Simulation summary

## Cd24Mg7SrTe32 (Fmm2)
HSEsol results
ΔE_f: -0.67 eV/atom

## 2H-silver gallium oxide (P63/mmc)
r²SCAN+U+rVV10 results
ΔE_f: -1.50 eV/atom

## TaSe (R-3m)
DFT (r2SCAN) results
ΔE_f: -0.69 eV/atom

## BiPr3O4Br4 (P4mm)
DFT (r2SCAN) results
ΔE_f: -2.69 eV/atom

## Ag4SbSe5 (I4/m)
DFT (r2SCAN) results
ΔE_f: -0.14 eV/atom

## W2TiO8 (P-3m1)
optB86b-vdW results
ΔE_f: -2.45 eV/atom

## CdBa2Se3 (Pnma)
DFT (r2SCAN) results
ΔE_f: -1.86 eV/atom

## BeHg3S4 (I-42m)
DFT (PBEsol) results
ΔE_f: -0.39 eV/atom

## U2ScNi9 (R3m), no spin
DFT (r2SCAN) results
ΔE_f: -0.24 eV/atom

## Al9Pd2Sr (I41/amd)
DFT (r2SCAN) results
ΔE_f: -0.43 eV/atom

## AuZr (P4/mmm)
r²SCAN+rVV10 results
ΔE_f: -0.52 eV/atom

## SrSiP2 (C2/c)
DFT (r2SCAN) results
ΔE_f: -0.84 eV/atom